First-principles data

rev-vdW-DF2 run on dissociation of adsorbed N₂H₄ into adsorbed NH₂NH and H on Br-precovered Mo(110) (6.2 Br atoms per nm²), slab cell with a surface area of 1.12 nm² (remark: this method missed its lab check on clean surfaces' barriers; any barrier to entering the layer is left out) finished: transition-state energy relative to the gas-phase reactant = -0.77 eV
RPBE//rev-vdW-DF2 run on SiF₃N(CH₃)₂* → N(CH₃)₂* + SiF₃* on Si-terminated NiSi₂(111) finished: transition-state energy relative to the gas-phase reactant = 1.40 eV